{"formula": "TiMo₂C₂", "sg": "Pbcn, orthorhombic", "xc": "r²SCAN", "density [g/cm³]": 7.56, "cohesive energy [eV/atom]": 6.71, "states at Fermi level [per eV per atom]": 0.43}